Simulation summary

[r2SCAN+D3(BJ)] YZrP2 in R-3m, neutral Zr interstitial, 28-atom cell: density of states N(E) averaged over approximately EF ± 0.4 eV = 0.365 states/eV per atom
[TPSS] Ta2NbSi2 in P4/mbm, W substituting for Nb, 1 in 6: density of states N(E) averaged over approximately EF ± 0.4 eV = 0.556 states/eV per atom
[PBEsol+D3(BJ)] In3Se in R-3m, P substituting for Se, 1 in 7: density of states N(E) averaged over approximately EF ± 0.4 eV = 0.393 states/eV per atom
[PBEsol] Ta₃NbW₂Ru₂ in #25 (remark: doubtful: the average over energy may be far from the value at the Fermi level itself, and can even change the other way): density of states N(E) averaged over approximately EF ± 0.4 eV = 0.563 states/eV per atom
[HSE12] HfRh4Zn2Si in P4/mmm: density of states N(E) averaged over approximately EF ± 0.4 eV = 0.165 states/eV per atom
[r2SCAN+D3(BJ)] MgSc₄Ag₅ in #123: density of states N(E) averaged over approximately EF ± 0.4 eV = 0.747 states/eV per atom
[HSE06] Cu₂Ge in #129, neutral Cu_Ge, supercell size: 24 atoms: density of states N(E) averaged over approximately EF ± 0.4 eV = 0.275 states/eV per atom
[r2SCAN+rVV10] Mg₃Rh₃Bi in #166, Ge_Bi, 1-in-4 replacement: density of states N(E) averaged over approximately EF ± 0.4 eV = 0.357 states/eV per atom
[HSE06] ordered ScAs₀.₅Sb₀.₅ in #194, neutral As_Sb, supercell size: 32 atoms (remark: doubtful): density of states N(E) averaged over approximately EF ± 0.4 eV = 0.128 states/eV per atom
[PBEsol] CaAuCu4 in F-43m, neutral Ca-on-Au antisite, 24-atom cell: density of states N(E) averaged over approximately EF ± 0.4 eV = 0.425 states/eV per atom
[r2SCAN+rVV10] Ru₄FeAl₅ in #123, neutral Ru_Al (site 1 of 3), supercell size: 40 atoms: density of states N(E) averaged over approximately EF ± 0.4 eV = 0.550 states/eV per atom, near-EF spin polarization = -17.73 %, total spin magnetic moment of the cell = 12.28 Bohr magnetons, largest atomic spin magnetic moment = 2.399 Bohr magnetons
[rMS-RPBEl] Ti₂Si₂MoC₅ in #156, Pt_Ti (site 1 of 2), 1-in-8 replacement: density of states N(E) averaged over approximately EF ± 0.4 eV = 0.250 states/eV per atom
[PBEsol] LaYAuSi₃ in #69: density of states N(E) averaged over approximately EF ± 0.4 eV = 0.347 states/eV per atom
[r2SCAN+D3(BJ)-ATM] Ag₂CuAlSe₄ in #82: density of states N(E) averaged over approximately EF ± 0.4 eV = 0.620 states/eV per atom
[PBEsol] Hf₃TiVN₅ in #160, neutral Vac_Hf (site 2 of 3), supercell size: 40 atoms: density of states N(E) averaged over approximately EF ± 0.4 eV = 0.375 states/eV per atom, near-EF spin polarization = 0.28 %, total spin magnetic moment of the cell = 0.102 Bohr magnetons, largest atomic spin magnetic moment = 0.754 Bohr magnetons
[r2SCAN+SOC] HfZr₂B₆ in #162, neutral V_B, supercell size: 27 atoms: density of states N(E) averaged over approximately EF ± 0.4 eV = 0.184 states/eV per atom
[SCAN] Pt₂CuGa in #123: density of states N(E) averaged over approximately EF ± 0.4 eV = 0.236 states/eV per atom
[r2SCAN] SrPtAu₁₁ in #2: density of states N(E) averaged over approximately EF ± 0.4 eV = 0.267 states/eV per atom
[LDA] Ta2NbMoSe8 in Imm2, neutral Ta vacancy, 24-atom cell: density of states N(E) averaged over approximately EF ± 0.4 eV = 0.500 states/eV per atom
[vdW-DF3-opt2] CoIn₆ in #123, Zn_In (site 1 of 3), 1-in-24 replacement: density of states N(E) averaged over approximately EF ± 0.4 eV = 0.587 states/eV per atom
[HSE06] Zr₃Cr₂N₅ in #12: density of states N(E) averaged over approximately EF ± 0.4 eV = 0.261 states/eV per atom, near-EF spin polarization = 8.54 %, largest atomic spin magnetic moment = 2.691 Bohr magnetons
[HSE06+D3(BJ)] Hf₂SnSe₄Te₂ in #156, Ta_Hf (next to 6 Se), 1-in-8 replacement: density of states N(E) averaged over approximately EF ± 0.4 eV = 0.194 states/eV per atom
[vdW-DF] Ti₆N₂O in #162, Bi_Ti, 16.7% Bi substitution: density of states N(E) averaged over approximately EF ± 0.4 eV = 0.535 states/eV per atom
[optB88-vdW] In3S4 in P-1, neutral S vacancy (4-fold site), 35-atom cell: density of states N(E) averaged over approximately EF ± 0.4 eV = 0.164 states/eV per atom
[OFR2] MgZrGa6 in P4/mmm: density of states N(E) averaged over approximately EF ± 0.4 eV = 0.362 states/eV per atom
[vdW-DF-cx] 1T-tantalum diselenide: density of states N(E) averaged over approximately EF ± 0.4 eV = 0.503 states/eV per atom
[PBEsol] Hf₈C₃N₄ in #12, B_C (site 1 of 2), 1-in-6 replacement: density of states N(E) averaged over approximately EF ± 0.4 eV = 0.229 states/eV per atom
[mBEEF] rock-salt niobium carbide, Ce_Nb, 1-in-16 replacement: density of states N(E) averaged over approximately EF ± 0.4 eV = 0.360 states/eV per atom
[r2SCAN] Co₂Ga₂Sn in #164, neutral Ga_Co, supercell size: 30 atoms: density of states N(E) averaged over approximately EF ± 0.4 eV = 0.501 states/eV per atom
[HSE06] IrGe₂ in #12 (remark: doubtful): density of states N(E) averaged over approximately EF ± 0.4 eV = 0.265 states/eV per atom
[HSE06] MnSn₂ (manganese distannide) in #140: density of states N(E) averaged over approximately EF ± 0.4 eV = 0.445 states/eV per atom, near-EF spin polarization = -22.30 %, largest atomic spin magnetic moment = 4.263 Bohr magnetons [measured: ordered moment = 2.33 μB (for Mn)]
[HSEsol+SOC] hexagonal pentaniobium trisilicide, Bi_Si, 16.7% Bi substitution (remark: doubtful: the average over energy may be far from the value at the Fermi level itself, and can even change the other way): density of states N(E) averaged over approximately EF ± 0.4 eV = 0.420 states/eV per atom